Simulation summary

Q: What does r2SCAN+rVV10 give for K2Na2HgP2 (R-3m, no. 166)?
A: The in-plane (ab) electron effective mass is 0.65 m_0 and the electron m* (∥ c) is 0.64 m_0.

Q: What does r2SCAN+rVV10 give for UI2Br2 (C2/c, no. 15)?
A: The average volume per atom is 40.4 A^3/atom.

Task: estimate the hybrid DFT (HSE06) result for Zr2Ni2GaBi (I-42d, no. 122).
Answer: computed VBM–CBM gap 0.59 eV

Task: estimate the DFT (r2SCAN) result for LaNiIr2Al4 (R-3m, no. 166).
Answer: L* value 78, a* -1, b* coordinate in CIELAB colour space 6 and chroma in the CIE L*a*b* colour space 6

Q: What does DFT (r2SCAN) give for SrYZn2 (P4/mmm, no. 123)?
A: The Sr 4d projected DOS at the Fermi level (states/eV per Sr atom) is 0.54, the Y 4d projected DOS at the Fermi level (states/eV per Y atom) is 0.83 and the Zn 3d projected DOS at the Fermi level (states/eV per Zn atom) is 0.007.

Task: estimate the DFT (r2SCAN) result for VMnRu4Si2 (R-3m, no. 166).
Answer: absolute value of eQV_zz/h at the manganese nucleus 0.591 MHz, highest Mn NQR frequency 0.177 MHz, principal EFG component Vzz at the Si site 0.17 ×10²¹ V/m² and EFG asymmetry (Si) 0.00

Q: What does DFT (r2SCAN) give for Ir3Cu (C2/m, no. 12)?
A: The bare conduction-electron plasma energy Ep is 6.07 eV, the smallest principal Drude plasma energy ħω_p is 3.37 eV, the plasmonic FOM (−Re ε/Im ε) at 633 nm is 0.66, the αs (opaque sample) is 25 %, the light transmittance τv of a 10 nm layer is 11 % and the bandwidth of hyperbolic dispersion is 0.00 eV.

Task: estimate the DFT (r2SCAN) result for Sc3RhGa3Sn2 (P-62m, no. 189).
Answer: L* value 76, a* 0.00, b* coordinate in CIELAB colour space -2 and chroma in the CIE L*a*b* colour space 2

Q: What does DFT (r2SCAN) give for SrSc4O6 (Cmcm, no. 63)?
A: The product of resistivity and electron mean free path along the least favourable axis is 103 ×10⁻¹⁶ Ω m².

Q: What does DFT (r2SCAN) give for ScHf4Al (C2/m, no. 12)?
A: The Sc 3d PDOS per atom integrated over occupied states is 1.8, the centroid of the occupied Sc 3d PDOS (EF = 0) is -1.39 eV, the Hf 5d PDOS per atom integrated over occupied states is 3.1, the centroid of the occupied Hf 5d PDOS (EF = 0) is -1.44 eV, the Al 3p PDOS per atom integrated over occupied states is 2.5 and the centroid of the occupied Al 3p PDOS (EF = 0) is -2.41 eV.

Task: estimate the r2SCAN+U result for Ag3PuCl2F6 (C2/m, no. 12).
Answer: Bader partial charge averaged over Ag sites 0.72 e, Bader partial charge averaged over Pu sites 2.91 e, Bader partial charge averaged over Cl sites -0.54 e and Bader partial charge averaged over F sites -0.66 e

Task: estimate the DFT (r2SCAN) result for Pd6Zn2Bi (C2/m, no. 12).
Answer: Drude plasma energy ħΩ_p 4.23 eV, vF,rms 4.53 ×10⁵ m/s, product of electrical resistivity ρ and carrier mean free path λ 13.4 ×10⁻¹⁶ Ω m², lowest plasma frequency ωp 3.60 eV, plasma frequency along the direction where it is highest 4.86 eV and product of resistivity and electron mean free path along the most favourable axis 10.9 ×10⁻¹⁶ Ω m²

Task: estimate the DFT (r2SCAN) result for the 119Sn Mössbauer parameters of Ca2Rh2Sn (Immm, no. 71).
Answer: Sn Mössbauer shift δ (w.r.t. CaSnO3 or SnO2) 1.80 mm/s, nuclear quadrupole splitting of Sn -1.81 mm/s, principal EFG component Vzz at the Sn site 21.2 ×10²¹ V/m² and EFG asymmetry (Sn) 0.42

Task: estimate the DFT (r2SCAN) result for Zr4BiAs2P (P-6m2, no. 187).
Answer: Drude plasma energy ħΩ_p 2.49 eV, vF,rms 4.53 ×10⁵ m/s, product of electrical resistivity ρ and carrier mean free path λ 38.2 ×10⁻¹⁶ Ω m², lowest plasma frequency ωp 1.90 eV, plasma frequency along the direction where it is highest 2.74 eV and product of resistivity and electron mean free path along the most favourable axis 31.8 ×10⁻¹⁶ Ω m²

Q: What does DFT (r2SCAN) give for Sc2AuZn (Pmmn, no. 59)?
A: The density of states at the Fermi level is 0.30 per eV per atom.

Q: What does r2SCAN+rVV10 give for C6H4Ag2AsNO6 (P21, no. 4)?
A: The me* along b is 3.3 m_0 and the me* along a is 11 m_0.

Task: estimate the r2SCAN shifted to the HSE06 gap result for Cs2KZrF6 (R-3, no. 148).
Answer: n⊥c (λ = 589 nm) 1.53 and c-axis refractive index at 589 nm 1.78

Q: What does DFT (r2SCAN) give for Nb3P (I-4, no. 82)?
A: The volume-specific absorption cross-section σ_abs/V of a small sphere in H₂O (400–700 nm) is 11 μm²/μm³ and the volume-specific absorption cross-section σ_abs/V of a small sphere in H₂O (700–1350 nm) is 3.6 μm²/μm³.

Q: What does DFT (r2SCAN) give for TaW (Cm, no. 8)?
A: The Ta 5d PDOS per atom integrated over occupied states is 4.0, the centroid of the occupied Ta 5d PDOS (EF = 0) is -2.07 eV, the W 5d PDOS per atom integrated over occupied states is 5.0 and the centroid of the occupied W 5d PDOS (EF = 0) is -2.21 eV.

Q: What does DFT (r2SCAN) give for CaYB12 (P4/mmm, no. 123)?
A: The average volume per atom is 9.9 A^3/atom.

Task: estimate the r2SCAN+rVV10 result for C5H9NOS (P21/c, no. 14).
Answer: Bader partial charge averaged over C sites 0.32 e, Bader partial charge averaged over H sites 0.09 e, Bader partial charge averaged over O sites -1.11 e, Bader partial charge averaged over N sites -1.29 e and Bader partial charge averaged over S sites -0.01 e

Task: estimate the DFT (r2SCAN) result for Ca8Cu3In4N5 (Immm).
Answer: ε″ (interband, 0.5 eV) 1.6, ε″ (interband, 0.75 eV) 2.1, ε″ (interband, 1 eV) 2.6, ε″ (interband, 1.25 eV) 9.7, ε″ (interband, 1.5 eV) 15 and ε″ (interband, 2 eV) 14

Q: What does r2SCAN+U give for Sr2MnPdO6 (R-3)?
A: The mean Mn spin magnetic moment including the spin polarization it induces is 3 μ_B.

Q: What does DFT (r2SCAN) give for LuB12 (Fm-3m, no. 225)?
A: The R at λ = 450 nm is 37 %, the R at λ = 550 nm is 33 %, the R at λ = 633 nm is 28 % and the R at λ = 650 nm is 25 %.